Relaxed structures from a DFT study of these cases:
- a Ga vacancy with added 2 H near the interface of Al2SiO5 on GaN(0001)
- a Ga vacancy near the interface of Al2SiO5 on GaN(0001)

They can include metastable forms and reference structures, such as a clean host or a free molecule. Learned potentials proposed many of the starting structures, and made any amorphous part.

A periodic cell (Al30Ga74H6N75O76Si15, charge -1), relaxed in r2SCAN:
276
Lattice="11.4785 0 0 -0.4415 11.47 0 0.5053 -0.5656 23.5528" pbc="T T T"
N 3.594 0.923 0.007
N 0.475 1.664 0.042
N 10.291 7.848 0.043
N 7.244 8.601 0.034
N 1 10.138 0.02
N 2.707 3.965 0.081
N 8.079 5.558 0.071
N 9.389 10.875 0.056
Ga 8.467 0.727 0.49
Ga 5.389 1.493 0.487
Ga 7.581 3.732 0.537
Ga 3.646 7.534 0.545
Ga 10.694 3.003 0.64
Ga 4.516 4.52 0.589
Ga 1.422 5.296 0.622
Ga 9.886 6.008 0.6
Ga 6.699 6.827 0.633
Ga 0.59 8.336 0.647
Ga 5.855 9.836 0.55
Ga 2.822 10.558 0.582
Ga 2.251 2.188 0.677
Ga 8.947 9.085 0.707
Ga -0.324 11.381 0.709
N 8.481 0.689 2.464
N 5.402 1.443 2.458
N 7.611 3.737 2.492
N 9.841 6.043 2.547
N 5.855 9.887 2.503
N 2.762 10.622 2.535
N 2.3 2.189 2.593
N 10.7 2.981 2.578
N 4.521 4.51 2.575
N 1.433 5.297 2.56
N 6.722 6.808 2.603
N 3.635 7.556 2.559
N 0.569 8.339 2.572
N 8.961 9.103 2.614
N -0.335 11.379 2.62
Ga 6.725 0.189 3.166
Ga 3.652 0.927 3.197
Ga 0.537 1.7 3.247
Ga 8.922 2.467 3.172
Ga 5.853 3.217 3.154
Ga 2.744 3.993 3.187
Ga 11.152 4.768 3.214
Ga 8.07 5.515 3.17
Ga 4.956 6.289 3.18
Ga 1.878 7.061 3.228
Ga 10.281 7.819 3.231
Ga 7.17 8.613 3.192
Ga 4.091 9.359 3.172
Ga 1.013 10.117 3.239
Ga 9.362 10.899 3.221
N 6.737 0.177 5.116
N 3.641 0.945 5.145
N 8.937 2.462 5.119
N 5.866 3.201 5.087
N 2.722 3.977 5.118
N 11.163 4.754 5.148
N 8.095 5.501 5.099
N 1.842 7.063 5.148
N 7.182 8.633 5.115
N 4.082 9.392 5.108
N 0.543 1.692 5.183
N 10.266 7.83 5.168
N 0.999 10.122 5.179
N 9.381 10.899 5.156
N 4.963 6.293 5.295
Ga 11.584 -0.088 5.835
Ga 8.494 0.691 5.794
Ga 5.412 1.439 5.79
Ga 2.306 2.206 5.826
Ga 10.698 2.977 5.79
Ga 7.61 3.736 5.771
Ga 4.485 4.355 5.81
Ga 1.448 5.274 5.807
Ga 9.847 6.029 5.79
Ga 6.882 6.847 5.793
Ga 3.54 7.683 5.84
Ga 0.546 8.345 5.845
Ga 8.94 9.117 5.809
Ga 5.84 9.865 5.797
Ga 2.763 10.641 5.836
H 4.973 6.285 6.351
N 6.864 6.838 7.645
N 8.51 0.69 7.738
N 5.41 1.441 7.725
N 10.705 2.974 7.735
N 7.617 3.728 7.71
N 4.486 4.393 7.668
N 1.449 5.276 7.741
N 9.87 6.021 7.721
N 3.567 7.652 7.691
N 8.947 9.123 7.748
N 5.838 9.868 7.736
N 11.575 -0.093 7.792
N 2.289 2.201 7.781
N 0.546 8.359 7.785
N 2.755 10.648 7.787
Ga 6.727 0.182 8.339
Ga 5.812 3.282 8.34
Ga 8.04 5.552 8.284
Ga 7.148 8.544 8.337
Ga 3.652 0.944 8.396
Ga 0.53 1.694 8.391
Ga 8.94 2.479 8.364
Ga 2.803 4.028 8.37
Ga 11.179 4.758 8.354
Ga 1.941 7.066 8.376
Ga 10.263 7.822 8.354
Ga 4.075 9.29 8.409
Ga 9.361 10.871 8.421
Ga 1.006 10.132 8.456
H 4.831 6.237 9.424
N 8.081 5.54 10.225
N 6.72 0.222 10.268
N 8.953 2.489 10.331
N 5.822 3.259 10.305
N 11.176 4.751 10.312
N 1.897 7.057 10.329
N 10.302 7.811 10.3
N 7.15 8.572 10.295
N 3.643 0.924 10.376
N 0.503 1.689 10.362
N 2.74 4.002 10.359
N 4.073 9.306 10.382
N 9.315 10.859 10.406
N 4.921 6.257 10.451
N 0.984 10.169 10.486
Ga 7.599 3.794 10.834
Ga 9.832 6.035 10.836
Ga 6.73 6.777 10.843
Ga 5.411 1.464 10.92
Ga 2.289 2.206 10.872
Ga 1.443 5.302 10.944
Ga 0.579 8.32 10.93
Ga 5.849 9.878 10.883
Ga 11.492 -0.069 11.04
Ga 8.444 0.714 10.95
Ga 10.701 3.005 10.967
Ga 4.495 4.474 11.032
Ga 8.909 9.017 10.996
Ga 3.621 7.55 11.125
Ga 2.822 10.6 11.095
H 9.038 8.678 12.485
O 5.998 10.338 12.604
O 2.235 2.087 12.746
O 7.571 3.833 12.691
O 9.793 5.678 12.696
O 6.836 6.414 12.65
O 8.345 1.088 12.828
O 5.452 1.816 12.795
O 0.948 8.187 12.758
O 11.088 0.37 12.905
O 11.099 3.159 12.887
O 4.155 4.162 12.914
O 1.194 5.459 12.863
O 3.57 7.113 12.916
O 3.295 10.475 12.88
Al 7.108 2.266 13.395
Al 0.614 1.779 13.504
Al 11.145 4.839 13.469
Al 8.184 5.435 13.48
Al 3.866 2.246 13.593
Al 2.147 6.672 13.785
Al 9.504 0.186 13.87
O 8.132 10.101 14.013
Si 6.444 10.083 14.089
Al 6.344 7.053 14.247
Si 0.547 8.833 14.183
Si 4.276 4.773 14.439
O 1.33 10.219 14.446
Si 2.867 10.815 14.375
O 10.493 8.899 14.499
O 8.121 7.043 14.598
O 5.941 8.655 14.632
O 3.457 0.914 14.667
O 5.557 5.612 14.835
Al 8.826 8.638 14.834
O 8.722 4.493 14.876
O 7.109 2.4 15.072
O 4.094 3.26 15.134
O 2.946 5.517 15.099
O 1.152 7.551 15.088
O 6.468 -0.276 15.155
O 0.777 1.725 15.183
O 11.182 5.25 15.255
O 9.722 0.746 15.459
O 3.546 10.285 15.841
Si 9.747 4.762 16.012
Al 0.091 6.758 16.425
O 8.617 9.219 16.418
Al 5.603 -0.373 16.64
Al 1.054 0.818 16.561
Si 6.664 2.441 16.563
Al 3.619 2.394 16.724
O 5.3 1.521 16.836
O 10.091 3.368 16.835
O 1.763 3.515 16.943
Al 2.773 5.043 16.948
O 0.75 10.574 16.876
Al 9.484 1.381 16.992
O 9.689 6.114 16.95
O 6.594 3.894 17.212
O 2.676 0.979 17.302
O 1.458 6.181 17.412
O 11.153 8.141 17.418
Al 2.649 10.64 17.389
O 7.769 1.612 17.517
Al 11.705 3.245 17.672
O 3.993 3.88 17.744
O 3.889 6.614 17.683
O 6.707 6.783 17.73
Si 8.139 9.702 17.825
O 6.526 10.133 17.753
O 11.299 1.394 17.868
Si 0.383 9.422 17.975
O 9.358 -0.279 18.225
Al 8.429 6.74 18.217
O 2.02 9.058 18.194
O 4.204 10.808 18.212
Al 2.408 7.324 18.438
Si 5.316 6.898 18.515
Al 5.547 4.078 18.585
O 8.435 8.448 18.824
O 11.312 4.107 19.13
Al 10.742 0.157 19.238
Al 5.438 10.062 19.209
O 11.234 10.2 19.208
O 8.821 5.312 19.265
O 4.964 8.303 19.273
Al 7.537 1.73 19.374
O 9.163 2.544 19.431
O 5.374 5.582 19.543
O 6.198 2.819 19.63
Si 9.761 4.091 19.644
O 7.094 0.082 19.958
O 2.078 6.956 20.044
O 10.685 0.904 20.89
O 5.355 10.02 21.073
O 1.751 -0.372 21.28
O 7.669 1.98 21.333
O 1.423 2.566 21.293
O 10.129 3.813 21.271
O 2.336 4.723 21.303
O 9.396 7.299 21.283
O 6.361 7.491 21.334
O 2.935 9.044 21.345
O 8.045 9.849 21.33
O 4.613 2.606 21.406
O 0.242 8.644 21.43
Al 9.44 2.144 21.527
Si 6.243 2.933 21.508
O 6.7 4.477 21.493
Al 5.674 5.872 21.499
O 0.288 6.02 21.454
Si 2.428 6.352 21.49
O 4.059 6.677 21.498
Al 4.612 8.433 21.52
Si 6.761 10.799 21.468
Al 0.467 4.23 21.564
Al 0.835 0.989 21.743
Al 7.937 8.132 21.684
Al 3.056 3.202 21.788
Si 10.881 7.314 21.843
Si 1.526 9.592 21.8
H 4.051 0.358 22.54
H 8.537 5.015 22.604
H 9.9 10.235 22.59
N 7.186 -0.34 23.237
N 9.475 1.934 23.416
N 6.318 2.694 23.412
N 2.322 6.524 23.364
N 11.699 4.168 23.496
N 5.481 5.717 23.53
N 4.633 8.734 23.486

A periodic cell (Al30Ga74H6N75O76Si15, charge +6, net moment 1 μB), relaxed in r2SCAN:
276
Lattice="11.4785 0 0 -0.4415 11.47 0 0.5053 -0.5656 23.5528" pbc="T T T"
N 7.294 8.598 0.021
N 4.185 9.338 -0.002
N 3.631 0.928 0.065
N 0.511 1.675 0.099
N 2.741 3.959 0.12
N 8.125 5.537 0.07
N 10.343 7.839 0.064
N 1.045 10.135 0.063
N 9.435 10.874 0.092
N 5.002 6.273 0.424
Ga 8.513 0.713 0.525
Ga 5.433 1.464 0.507
Ga 7.615 3.726 0.58
Ga 1.461 5.298 0.643
Ga 9.932 6.009 0.62
Ga 6.829 6.851 0.638
Ga 3.61 7.592 0.551
Ga 5.931 9.843 0.582
Ga 2.846 10.583 0.63
Ga 2.281 2.182 0.717
Ga 10.745 3.007 0.695
Ga 4.525 4.414 0.651
Ga 0.622 8.343 0.68
Ga 8.999 9.083 0.711
Ga -0.283 11.383 0.735
N 8.515 0.685 2.512
N 5.438 1.434 2.506
N 10.732 2.985 2.639
N 7.639 3.739 2.552
N 4.54 4.463 2.646
N 1.46 5.293 2.608
N 9.869 6.041 2.587
N 6.793 6.816 2.633
N 3.644 7.579 2.593
N 0.597 8.335 2.62
N 8.994 9.099 2.643
N 5.899 9.879 2.555
N 2.794 10.62 2.594
N 2.329 2.186 2.651
N -0.304 11.375 2.663
Ga 4.992 6.285 2.981
Ga 6.764 0.19 3.188
Ga 3.684 0.926 3.221
Ga 8.957 2.458 3.197
Ga 5.894 3.192 3.18
Ga 2.747 3.982 3.212
Ga 11.176 4.769 3.241
Ga 8.112 5.505 3.191
Ga 1.894 7.058 3.242
Ga 10.311 7.819 3.249
Ga 7.217 8.622 3.209
Ga 4.13 9.37 3.183
Ga 9.395 10.896 3.24
Ga 0.563 1.692 3.273
Ga 1.037 10.116 3.263
N 6.755 0.184 5.164
N 3.664 0.931 5.197
N 0.565 1.692 5.23
N 8.955 2.461 5.167
N 5.881 3.206 5.162
N 2.742 3.983 5.196
N 11.173 4.766 5.201
N 8.096 5.512 5.172
N 4.984 6.293 5.177
N 1.885 7.059 5.21
N 10.298 7.828 5.216
N 7.202 8.62 5.186
N 4.113 9.373 5.173
N 1.019 10.113 5.225
N 9.394 10.89 5.203
Ga 4.514 4.41 5.661
Ga 6.84 6.835 5.667
Ga 3.612 7.634 5.708
Ga 11.6 -0.091 5.848
Ga 8.516 0.688 5.821
Ga 5.425 1.429 5.811
Ga 2.326 2.189 5.832
Ga 10.719 2.976 5.807
Ga 7.644 3.724 5.79
Ga 1.444 5.277 5.831
Ga 9.861 6.04 5.811
Ga 8.976 9.112 5.825
Ga 5.87 9.888 5.809
Ga 2.774 10.627 5.843
Ga 0.576 8.344 5.862
H 5.008 6.252 6.197
N 4.596 4.835 7.699
N 6.42 6.726 7.702
N 3.904 7.337 7.723
N 11.59 -0.106 7.82
N 8.506 0.684 7.788
N 5.39 1.519 7.776
N 2.366 2.241 7.81
N 10.72 2.987 7.765
N 7.617 3.736 7.754
N 1.434 5.294 7.789
N 9.772 6.048 7.768
N 0.649 8.307 7.837
N 8.917 9.048 7.794
N 5.852 9.898 7.771
N 2.794 10.549 7.824
N 4.969 6.304 8.096
Ga 6.733 0.225 8.409
Ga 3.656 0.906 8.428
Ga 0.544 1.702 8.413
Ga 8.971 2.465 8.391
Ga 5.848 3.313 8.374
Ga 2.753 4.06 8.422
Ga 11.134 4.766 8.397
Ga 8 5.515 8.351
Ga 10.3 7.811 8.413
Ga 7.119 8.606 8.414
Ga 1.968 7.011 8.478
Ga 4.158 9.298 8.463
Ga 0.999 10.119 8.499
Ga 9.363 10.86 8.455
H 4.964 6.294 9.158
N 5.786 3.291 10.31
N 8.025 5.556 10.284
N 7.122 8.571 10.343
N 6.705 0.217 10.368
N 3.617 0.899 10.4
N 0.502 1.704 10.371
N 8.96 2.501 10.356
N 2.764 4.029 10.362
N 11.179 4.784 10.351
N 2.004 7.069 10.431
N 10.309 7.808 10.354
N 4.111 9.282 10.39
N 9.306 10.862 10.433
N 0.939 10.153 10.497
O 4.962 6.284 10.743
Ga 7.591 3.756 10.824
Ga 5.364 1.469 10.936
Ga 2.276 2.212 10.897
Ga 9.824 6.041 10.9
Ga 8.464 0.731 10.995
Ga 10.713 3.02 11.01
Ga 1.452 5.302 11.015
Ga 6.795 6.826 11.005
Ga 0.587 8.316 11
Ga 8.927 9.04 11.045
Ga 5.846 9.9 11.006
Ga 11.477 -0.043 11.095
Ga 4.482 4.451 11.121
Ga 2.762 10.572 11.073
Ga 3.645 7.656 11.314
H 8.899 8.692 12.532
O 2.182 2.117 12.749
O 7.432 3.773 12.679
O 9.688 5.611 12.737
O 8.246 1.103 12.846
O 5.353 1.744 12.812
O 6.904 6.529 12.838
O 0.852 7.982 12.806
O 5.778 9.917 12.819
O 3.016 10.011 12.78
O 10.995 0.488 12.914
O 11.078 3.214 12.902
O 4.107 4.197 12.898
O 1.268 5.454 12.905
O 3.841 7.224 13.196
Al 6.981 2.213 13.415
Al 8.041 5.255 13.414
Al 11.164 4.892 13.489
Al 0.581 1.832 13.551
Al 3.751 1.988 13.652
Al 2.165 6.683 13.924
Al 9.469 0.374 13.963
Al 5.621 7.075 13.986
O 8.134 10.278 14.061
Si 0.286 8.649 14.193
Si 6.485 10 14.232
O 0.887 10.142 14.227
Si 2.541 10.476 14.251
O 3.282 0.56 14.464
Si 4.182 4.624 14.459
O 10.216 8.408 14.507
O 6.699 8.384 14.708
O 5.439 5.548 14.813
Al 8.627 8.847 15.002
O 7.106 2.436 15.073
O 3.983 3.095 15.08
O 8.406 4.992 15.055
O 2.889 5.439 15.097
O 1.072 7.524 15.148
O 0.722 1.784 15.228
O 11.081 5.256 15.235
O 5.92 10.942 15.372
O 9.617 0.837 15.581
O 3.134 9.767 15.575
Si 9.647 4.871 16.017
Al 1.034 0.764 16.543
Si 6.647 2.523 16.565
Al 11.522 6.805 16.572
O 8.635 9.322 16.599
O 9.985 3.405 16.676
O 5.266 1.656 16.845
Al 3.513 2.433 16.8
O 0.685 10.521 16.773
O 1.834 3.496 16.919
Al 6.123 -0.028 17.018
Al 2.76 5.078 16.97
O 9.717 6.199 16.997
Al 2.749 10.544 17.119
O 2.712 0.889 17.155
Al 9.443 1.45 17.166
O 6.722 3.941 17.254
O 1.473 6.209 17.443
O 7.567 1.434 17.51
Al 11.678 3.256 17.452
O 3.905 6.617 17.47
O 6.797 6.894 17.607
O 11.177 8.179 17.586
O 4.029 3.932 17.692
O 11.333 1.447 17.836
Si 0.453 9.493 18.013
O 4.309 10.776 17.992
Si 8.265 9.751 18.075
O 6.669 10.229 18.1
Si 5.337 6.923 18.243
O 2.094 9.117 18.173
Al 8.476 6.767 18.283
O 9.433 -0.215 18.362
Al 2.484 7.384 18.404
Al 5.557 4.073 18.532
O 11.294 4.208 18.854
O 8.513 8.428 18.98
O 9.204 2.574 19.081
O 4.855 8.204 19.113
Al 5.273 9.878 19.153
O 11.377 10.339 19.239
Al 10.852 0.271 19.288
O 8.787 5.299 19.285
O 5.411 5.646 19.331
Al 7.591 1.931 19.503
Si 9.823 4.096 19.503
O 6.177 2.949 19.702
O 2.272 6.95 20.021
O 7.363 0.414 20.32
O 10.726 1.001 20.94
Al 5.631 6.041 21.034
O 5.458 10.028 20.952
O 10.288 3.785 21.111
O 1.49 2.583 21.335
O 7.847 2.583 21.32
O 2.457 4.718 21.332
O 9.479 7.224 21.314
O 6.404 7.563 21.276
O 1.795 -0.344 21.358
O 0.316 8.644 21.443
O 3.006 9.101 21.377
O 8.127 9.834 21.364
O 4.655 2.437 21.486
O 0.468 6.05 21.479
Si 2.451 6.35 21.497
Si 6.86 10.798 21.492
Si 6.208 3.022 21.588
Al 0.568 4.223 21.591
O 4.128 6.716 21.637
Al 8.028 8.12 21.639
Al 9.539 2.224 21.66
Al 4.651 8.515 21.652
Al 0.883 1.018 21.79
Al 3.137 3.172 21.811
O 6.215 4.637 21.757
Si 1.576 9.617 21.832
Si 10.969 7.31 21.856
H 4.083 0.383 22.596
H 8.616 5.004 22.601
H 9.937 10.243 22.623
N 7.234 -0.365 23.276
N 2.355 6.527 23.408
N 9.514 1.938 23.502
N 6.367 2.674 23.462
N 11.731 4.168 23.518

A periodic cell (Al30Ga74H6N75O76Si15, charge +6, net moment 1 μB), relaxed in r2SCAN:
276
Lattice="11.4785 0 0 -0.4415 11.47 0 0.5053 -0.5656 23.5528" pbc="T T T"
N 10.365 7.84 0.042
N 3.64 0.931 0.067
N 0.532 1.677 0.098
N 2.75 3.97 0.09
N 8.146 5.53 0.052
N 1.053 10.134 0.058
N 9.453 10.883 0.073
Ga 8.527 0.71 0.522
Ga 5.439 1.47 0.509
Ga 6.801 6.848 0.465
Ga 3.613 7.584 0.541
Ga 7.623 3.707 0.551
Ga 4.546 4.433 0.591
Ga 1.48 5.306 0.638
Ga 9.96 6.015 0.594
N 5.02 6.296 0.569
Ga 5.922 9.845 0.557
Ga 2.851 10.586 0.646
Ga 2.301 2.2 0.722
Ga 10.765 3.008 0.697
Ga 0.643 8.338 0.684
Ga 9.018 9.087 0.667
Ga -0.267 11.387 0.743
N 8.519 0.673 2.506
N 5.44 1.442 2.506
N 7.643 3.699 2.513
N 9.923 6.038 2.547
N 5.875 9.907 2.521
N 10.741 2.982 2.639
N 4.542 4.435 2.624
N 1.483 5.294 2.606
Ga 4.989 6.298 2.558
N 3.606 7.621 2.605
N 0.604 8.336 2.625
N 9.034 9.12 2.598
N 2.797 10.631 2.606
N 2.337 2.197 2.656
N -0.289 11.383 2.67
N 6.845 6.83 2.815
Ga 8.203 5.429 3.099
Ga 7.25 8.735 3.126
Ga 6.756 0.203 3.192
Ga 3.686 0.932 3.234
Ga 8.967 2.437 3.196
Ga 5.881 3.207 3.19
Ga 2.78 3.99 3.232
Ga 11.21 4.763 3.244
Ga 10.32 7.82 3.238
Ga 4.118 9.364 3.211
Ga 9.415 10.905 3.246
Ga 0.582 1.697 3.287
Ga 1.909 7.06 3.27
Ga 1.047 10.114 3.278
Ga 6.835 6.822 4.888
N 8.136 5.465 5.096
N 7.205 8.663 5.13
N 6.735 0.18 5.17
N 3.66 0.919 5.215
N 0.576 1.689 5.248
N 8.95 2.438 5.166
N 5.862 3.222 5.175
N 2.766 3.987 5.223
N 11.171 4.757 5.204
N 1.903 7.044 5.242
N 10.294 7.818 5.205
N 4.103 9.352 5.204
N 1.019 10.105 5.245
N 9.389 10.88 5.212
N 5.064 6.316 5.374
Ga 4.532 4.498 5.7
Ga 8.493 0.668 5.832
Ga 5.414 1.442 5.821
Ga 10.712 2.964 5.806
Ga 7.636 3.723 5.761
Ga 1.442 5.259 5.842
Ga 9.839 6.034 5.802
Ga 3.66 7.578 5.754
Ga 8.956 9.087 5.821
Ga 5.858 9.871 5.817
Ga 11.594 -0.099 5.857
Ga 2.344 2.19 5.862
Ga 0.577 8.326 5.863
Ga 2.778 10.613 5.876
H 5.451 6.411 6.326
N 7.597 3.727 7.724
N 11.554 -0.126 7.839
N 8.451 0.659 7.812
N 5.371 1.537 7.79
N 10.693 2.958 7.772
N 4.54 4.857 7.781
N 1.392 5.257 7.803
N 9.723 6.036 7.763
N 3.866 7.293 7.82
N 0.614 8.285 7.844
N 8.87 9.016 7.793
N 5.811 9.881 7.795
N 2.363 2.212 7.856
N 2.782 10.534 7.88
N 6.225 6.654 8.004
N 4.908 6.272 8.129
Ga 5.816 3.353 8.319
Ga 7.932 5.503 8.325
Ga 0.533 1.683 8.421
Ga 8.933 2.447 8.376
Ga 2.734 4.046 8.444
Ga 11.086 4.746 8.387
Ga 10.262 7.792 8.416
Ga 7.061 8.556 8.391
Ga 6.661 0.225 8.457
Ga 3.685 0.9 8.511
Ga 1.937 6.975 8.462
Ga 4.131 9.246 8.497
Ga 0.967 10.095 8.484
Ga 9.312 10.831 8.459
N 8.922 2.47 10.35
N 5.792 3.408 10.269
N 8.018 5.528 10.265
N 7.154 8.483 10.33
N 6.626 0.136 10.412
N 0.495 1.674 10.393
N 2.72 3.979 10.399
N 11.127 4.75 10.35
N 1.94 7.017 10.414
N 10.289 7.784 10.374
N 9.255 10.841 10.444
N 3.652 0.83 10.48
H 5.567 2.439 10.484
N 4.089 9.237 10.479
N 0.87 10.104 10.523
Ga 7.607 3.759 10.835
Ga 2.293 2.139 10.923
Ga 9.784 6.022 10.89
O 4.923 6.226 10.861
Ga 8.38 0.706 10.97
Ga 10.685 2.985 10.996
Ga 1.395 5.256 11.001
Ga 6.737 6.749 10.958
Ga 0.555 8.259 11.012
Ga 5.936 9.746 10.992
Ga 2.655 10.509 11.015
Ga 11.417 -0.058 11.082
Ga 4.422 4.449 11.129
Ga 8.921 9.008 11.108
Ga 3.605 7.534 11.232
Ga 5.211 0.463 11.751
H 8.874 8.747 12.604
O 7.385 3.884 12.683
O 9.647 5.667 12.747
O 5.978 10.434 12.748
O 8.231 1.232 12.823
O 2.159 2.113 12.796
O 6.866 6.631 12.816
O 1.085 8.183 12.827
O 3.38 10.794 12.761
O 10.959 0.508 12.917
O 5.358 1.866 12.916
O 11.042 3.223 12.909
O 4.022 4.149 12.945
O 1.162 5.541 12.883
O 3.728 7.248 13.143
Al 6.996 2.345 13.445
Al 7.984 5.389 13.428
Al 0.549 1.845 13.545
Al 11.097 4.91 13.472
Al 3.743 2.303 13.663
Al 9.392 0.428 13.858
Al 2.086 6.755 13.887
Al 5.484 7.146 13.886
O 8.205 10.299 14.143
Si 0.534 8.924 14.196
O 1.282 10.37 14.211
Si 6.558 10.051 14.266
Si 2.845 10.873 14.328
O 10.466 9.121 14.376
Si 4.149 4.747 14.479
O 6.096 8.56 14.581
O 3.413 0.954 14.732
O 5.422 5.638 14.753
O 8.364 4.948 15.027
O 7.22 2.405 15.112
O 2.821 5.509 15.069
O 0.588 1.719 15.236
O 4.064 3.27 15.173
O 11.053 5.226 15.234
O 1.026 7.633 15.157
O 6.071 11.068 15.403
Al 9.538 10.043 15.52
O 9.717 0.456 15.642
O 3.407 10.026 15.572
Si 9.594 4.808 15.985
Al 0.875 0.594 16.484
Si 6.588 2.486 16.549
O 9.918 3.267 16.518
Al 11.476 6.73 16.559
O 11.377 10.381 16.558
Al 3.445 2.29 16.693
O 8.67 9.203 16.691
O 5.224 1.592 16.816
O 1.816 3.395 16.755
Al 2.731 4.979 16.959
O 9.685 6.11 16.989
Al 6.21 -0.051 17.057
O 2.534 0.658 17.153
Al 9.417 1.41 17.188
O 6.602 3.902 17.237
Al 2.961 10.54 17.184
Al 11.652 3.151 17.261
O 1.446 6.136 17.386
O 3.865 6.545 17.441
O 7.541 1.377 17.488
O 6.765 6.833 17.616
O 11.159 8.035 17.69
O 11.279 1.388 17.789
O 3.903 3.779 17.768
O 2.001 9.147 17.859
Si 0.324 9.458 17.879
O 6.692 10.151 18.119
O 4.393 10.836 18.119
Si 5.295 6.868 18.221
Si 8.265 9.658 18.157
Al 8.436 6.689 18.257
Al 2.422 7.363 18.308
O 9.428 -0.292 18.433
Al 5.454 3.995 18.545
O 11.253 4.14 18.64
O 9.2 2.509 18.989
O 4.81 8.191 19.032
O 8.465 8.325 19.065
O 0.02 10.377 19.138
Al 5.33 9.828 19.203
Al 10.878 0.242 19.289
O 8.784 5.224 19.253
O 5.34 5.595 19.317
Si 9.845 4.036 19.408
Al 7.599 1.892 19.507
O 6.191 2.903 19.68
O 2.247 6.994 19.95
O 7.288 0.376 20.296
O 10.755 0.979 20.927
O 10.354 3.742 21.006
Al 5.626 6.005 21.018
O 5.47 9.973 20.984
O 6.406 7.531 21.244
O 1.804 -0.348 21.346
O 7.896 2.54 21.274
O 1.506 2.581 21.321
O 2.456 4.727 21.27
O 9.492 7.196 21.308
O 8.137 9.843 21.329
O 0.485 6.056 21.441
Si 2.437 6.365 21.432
O 0.305 8.66 21.424
O 2.997 9.084 21.355
O 4.665 2.469 21.459
Al 8.039 8.115 21.543
Si 6.857 10.789 21.5
Al 9.585 2.216 21.649
Si 6.237 3.013 21.55
Al 0.594 4.221 21.583
O 4.115 6.708 21.581
O 6.309 4.62 21.684
Al 4.633 8.488 21.669
Al 0.912 1.019 21.794
Al 3.146 3.189 21.787
Si 10.983 7.311 21.839
Si 1.578 9.614 21.83
H 4.087 0.382 22.599
H 8.649 4.981 22.58
H 9.967 10.269 22.605
N 7.244 -0.363 23.267
N 6.387 2.664 23.415
N 2.359 6.528 23.375
N 9.54 1.936 23.485
N 11.746 4.165 23.493
N 7.809 8.044 23.534
N 4.683 8.771 23.542
